DFT results

We ran DFT (PBEsol) on TiPt3Si6(11-20) surface (space group P3m1) (t_film = 7.6 Å) and found that its calculated band gap is 0.00 eV. We ran HISS on TiSn2Pt2Se10 (space group C2/m) and found that its calculated band gap is 0.58 eV.